Calculated properties

r2SCAN+rVV10 gives a substrate-free ZrO2 film with a thickness of 5 cation layers, cut parallel to the (111) plane of the polar Pca21 crystal (polar axis c, with 1 × (Cl⁻ added on the positive face and H⁺ added on the negative face) per 46 Å² cell) (remark: not checked against measurements) a mean cation–anion bond length in cation layer 1 (numbered from the positively polarized face) of 2.167 angstrom, a mean cation–anion bond length in cation layer 2 (numbered from the positively polarized face) of 2.148 angstrom, a mean cation–anion bond length in cation layer 3 (numbered from the positively polarized face) of 2.149 angstrom, a mean cation–anion bond length in cation layer 4 (numbered from the positively polarized face) of 2.147 angstrom and a mean cation–anion bond length in cation layer 5 (numbered from the positively polarized face) of 2.125 angstrom.
ωB97M-V//ωB97X-D3(BJ) gives gaseous RuHF3⁺ (cation of: trifluorohydridoruthenium) a ground-state 2S + 1 value of 2.
transition-state theory on rev-vdW-DF2//r2SCAN+rVV10 gives MoO2Cl2 adsorbed on a full inhibitor layer of acetic acid (bound by AcOH → C2H3O2* + ½ H2; 6.7 per nm²), less one molecule per cell, on clean copper (111) surface (1.48 nm² cell, gas at 10 Pa) (remark: not checked against measurements; it binds more strongly between the inhibitors; rates may be too high at low temperature; with estimated vibrations) a log10 θ_eq of the intact molecule at 400 °C, neglecting reactions of -9.6.
DFT (r2SCAN) gives an O atom (bonded to 2 In and 1 Zn; 3.73 Å from the defect) at interstitial H (charge -1; as a hydroxyl; nearest metals Zn at 2.4 Å, In at 2.5 Å, Zn at 2.5 Å, Zn at 2.9 Å and Ga at 3.1 Å) in low-density a-InGaZnO4 (ρ = 4.75 g/cm³) (remark: such values missed their lab check; a learned potential made the glass; metals trap two of the electrons, and in HSE06 such forms are almost never as stable as charge +1) a C_Q(¹⁷O) of 4.55 MHz and an EFG asymmetry parameter η of 0.49.
a collision-limit estimate on r2SCAN-D4//PBE0-D3(BJ) with Lindemann falloff gives the gas-phase reaction WCl3 → WCl2 + Cl (remark: not checked against measurements; a ground state's spin is unsure) a common logarithm of an upper bound to k in s⁻¹ at 300 °C, N2 bath gas at 100 Pa of -25.7.
LAK on r2SCAN geometries gives an O atom (bonded to 4 Zn; 3.76 Å from the defect) at interstitial H (charge -1; as a hydroxyl; nearest metals Zn at 2.4 Å, Zn at 2.4 Å, Zn at 2.6 Å, Zn at 2.6 Å and Zn at 3.3 Å) in amorphous Ga-Zn oxide (Ga:Zn = 1:5) (remark: such values missed their lab check; a learned potential made the glass; it may ionize in a larger cell; metals trap two of the electrons, and in HSE06 such forms are almost never as stable as charge +1; includes a lasting rearrangement of the glass) a C_Q(¹⁷O) of 0.54 MHz.
PBEsol (partly with r2SCAN force constants) + T-matrix and Boltzmann transport gives a substitutional indium impurity at the boron site in cubic BAs (F-43m) (neutral, 1e20 defects/cm³) (remark: the same calculation in r2SCAN missed its lab check; from a small supercell, whose images affect the defect strongly) a drop in κ_lat at T = 300 K of 89 % and an increase in inverse thermal conductivity at 300 K of 6.7 m K/kW.
r2SCAN+rVV10 gives W(NtBu)2(NMe2)2 adsorbed on hydroxylated monoclinic HfO2(-111), with 2.3 terminal OH, 2.3 bridging OH and 2.3 H2O per nm² (coverage 0.57 per nm², intact) (remark: not checked against measurements) an adsorption energy E_ads (negative = exothermic) of -1.15 eV.
PBE0-D3(BJ)//ωB97X-D3(BJ) predicts that the gas-phase dissociation Ta(allyl)Cl4 → Ta(allyl)Cl3 + Cl (remark: not checked against measurements) has a dissociation energy at 0 K of 3.27 eV.
PBEsol on r2SCAN+rVV10 geometries gives a free-standing (101) slab of tetragonal (P42/nmc) HfO2 with 6 cation layers (indexed on a 3.6 × 3.6 × 5.2 Å cell, bare, doped with 2 La for Hf and 1 O vacancy per 45 Å² cell, dopants in the middle layers) (remark: not checked against measurements; includes the doped film's leaving its phase) an energy to incorporate lanthanum from hexagonal La2O3 while expelling monoclinic HfO2 of -0.537 eV per La and an abs. change in face-to-face E_vac offset (doped vs. undoped) of 0.43 eV.
ωB97M-V/C-PCM//B3LYP-D4 gives H3PO4 attack on a TaO(OH)2-OTaO(OH)2 cluster representing Ta2O5 with Ta–O bond rupture in aqueous medium (3 further explicit waters, etchant at 1 mol/L, a path on which the metal first binds the new group) (remark: this method missed its lab check; the change with temperature is unreliable; the metal has fewer neighbors than in many solids, so may react far more easily than its film; the metal may hold too few waters; ωB97M-V's barriers on metals are below measured ones; forms with a further bridge, which can be much lower, were left out) a per-bond log10 TST rate (rate in s⁻¹) for 1 M etchant at T = 80 °C of 1.0 and a per-bond log10 TST rate (rate in s⁻¹) for 1 M etchant at T = 160 °C of 3.1.
ωB97X-D3(BJ) gives a ligand-transfer intermediate in the gas-phase reaction InF3 + AlCl3 → InClF2 + AlCl2F (singlet, with both the old and the new bonds) an entropy minus the summed entropies of the isolated reactants, all at 1 bar and 298 K of -157.7 J/(mol K) and a Hirshfeld charge of the first reactant fragment of -0.01 e.
HSE06 on r2SCAN geometries predicts that undissociated screw dislocation with interstitial Cu at its core, in Si (Fd-3m) (Burgers vector 1/2⟨110⟩, line along ⟨110⟩, core structure: glide set, reconstructed with a double period, one defect per 15.4 Å of line) (remark: the same calculation in r2SCAN missed its lab check; the clean core has a lower form, which was corrected for) has a binding energy to the dislocation (positive = attractive) at a Fermi level 0.22 eV above the VBM of 0.55 eV and a binding energy to the dislocation (positive = attractive) at a Fermi level 0.95 eV above the VBM of 0.73 eV.
LAK on r2SCAN geometries gives an O atom (neighbours In at 2.08 Å (which has 4 O), In at 2.09 Å (4 O), In at 2.18 Å (6 O); 2.89 Å from the defect) at an O vacancy holding one H (charge 0; as H on metal; the missing O was bonded to 2 In and 1 Ga; nearest metals In at 2.0 Å, In at 2.1 Å, In at 3.4 Å, In at 3.5 Å and In at 3.7 Å) in amorphous In-Ga-O with In:Ga = 3:1 (remark: a learned potential made the glass; this form is never the stable one in HSE06) a site-projected s spin magnetisation (PAW sphere) of 0.011 electrons and a p spin population ρ_p inside the atom's PAW sphere of 0.131 electrons.
HSE06 + Boltzmann transport with a constant relaxation time gives HfI3 (P63/mcm) (r2SCAN structure) (remark: the same calculation in r2SCAN missed its lab check on Hall coefficients for a constant mean free path; without dispersion, so weakly bound layers or chains may lie too far apart; this method found a gap on its coarse mesh, which may be false; so anisotropic that a polycrystal's value can lie far from the mean; numerically unsure, as it hardly conducts in one direction) a normal Hall coefficient at 295 K (low field along a, negative for n-type conduction) of 9.34 ×10⁻¹⁰ m³/C, a 295 K low-field ordinary Hall coefficient (B along c, electrons negative, holes positive) of -597 ×10⁻¹⁰ m³/C and a direction-averaged ordinary low-field Hall coefficient R_H at 295 K (negative for electrons) of -193 ×10⁻¹⁰ m³/C.
ωB97M-V/C-PCM//B3LYP-D4 predicts that bond-breaking attack by aqueous OH⁻, with N(CH3)4⁺ present, on the Si–C bond of the low-k SiOCH model cluster Si(OSiH3)3–CH3 (3 further explicit waters, etchant at 1 mol/L, its parts already together, associative path) (remark: this method missed its lab check) has a Gibbs free energy of the reactant complex relative to the separated reactants at 25 °C of 37.6 kJ mol⁻¹, a Gibbs energy of activation Δ‡G for TS1 measured from the isolated reactants (formation of the Si-O bond, 25 °C) of 44.8 kJ mol⁻¹, a Gibbs free energy change for forming the intermediate adduct from the separated reactants at 25 °C of 8.7 kJ mol⁻¹, a ΔG‡(TS2) with respect to the separated reactants for Si–C scission with H transfer at 25 °C of 117.8 kJ mol⁻¹ and a Gibbs free energy change from the separated reactants to the product complex at 25 °C of -114.4 kJ mol⁻¹.
PBE0-D3(BJ) on r2SCAN+rVV10 geometries predicts that the reaction Ta-O + NH3 → Ta-NH2 + H-O of one molecule with one Ta-O bond in Ta2O5 in the amorphous state (at one 2.04 Å bond picked for a low transition state, with the attacked Ta bonded to 6 O, and the leaving O to 2 Ta at an angle of 110° to the bond) (remark: a learned potential made the glass) has a calculated E_g(Γ) before the molecule arrives of 5.52 eV and a calculated HOMO–LUMO gap of the reactant-complex cell at Γ of 5.46 eV.
scalar-relativistic r2SCAN predicts that an isolated system of one neutral yttrium atom and one neutral palladium atom (lowest electronic state found, relative to the separate atoms) (remark: not checked against measurements) has an interatomic potential at 1.3 Å of 43.53 eV, an interatomic potential at 1.4 Å of 25.97 eV, an interatomic potential at 1.5 Å of 14.69 eV, an interatomic potential at 1.6 Å of 7.518 eV, an interatomic potential at 1.8 Å of 0.172 eV and an interatomic potential at 2 Å of -2.581 eV.
RPBE//r2SCAN+rVV10 predicts that the etch step NF3(g) → F (on 1 Ge) + NF2 (near the surface, with no covalent bond to it) (NF3 breaking its N-F bond) on bare Ge(111), with adatoms and rest atoms (2×2) (1.66 nm² cell) (remark: not checked against measurements; the path was followed in a higher electronic state) has an energy of the product relative to the separated reactants of -1.42 eV.
a collision-limit estimate on ωB97M(2)//PBE0-D3(BJ) predicts that the gas-phase reaction InMe2Br → InMeBr + Me (remark: not checked against measurements) has a log10 of the upper limit to the high-pressure-limit rate constant (s⁻¹) at 200 °C of -11.0, a log10 of the upper limit to the high-pressure-limit rate constant (s⁻¹) at 300 °C of -5.8 and a log10 of the upper limit to the high-pressure-limit rate constant (s⁻¹) at 400 °C of -2.2.
transition-state theory on PBE0-D3(BJ) gives the gas-phase reaction SiMe3(NHSiMe3) + NH3 → SiMe2(NH2)(NHSiMe3) + CH4 (remark: not checked against measurements; the barrier from the reactants' complex may be much higher) a log10 of the pseudo-first-order rate constant in s⁻¹ at 100 Pa of co-reactant and 200 °C of -19.6, a log10 of the pseudo-first-order rate constant in s⁻¹ at 100 Pa of co-reactant and 300 °C of -15.8 and a log10 of the pseudo-first-order rate constant in s⁻¹ at 100 Pa of co-reactant and 400 °C of -13.1.
rev-vdW-DF2 predicts that the reaction Ru(dmbd)(CO)3* + O* → Ru(CO)3* + CH3C(CH2)C(CH2)(CH3)O* on Ru(0001) precovered with 7.5 O per nm² (1.59 nm² cell, dmbd: 2,3-dimethylbutadiene) (remark: this method missed its lab check on clean surfaces' barriers; an adsorbed state may be short-lived; the barrier may be too high, as the path starts above the reactants' lowest state; only an estimate, as no saddle converged) has a transition-state energy relative to the separately adsorbed reactants of 2.76 eV.
r2SCAN+rVV10 predicts that cubic rocksalt (B1) Al0.83Sc0.17N with 8.33% lutetium substitution on the cation sublattice (stress-free, one quasi-random Al36Sc8Lu4N48 cell) (remark: not checked against measurements) has a cell length a of 4.199 angstrom.
binary-encounter-Bethe (BEB) theory on Hartree-Fock orbitals with an ωB97M-V threshold predicts that gaseous Sn(NH2)2 (name: diamidotin) (remark: not checked against measurements) has a total electron-impact ionization cross section at the peak of 9.40 Å² and an energy of the electron-impact ionisation cross-section maximum of 66 eV.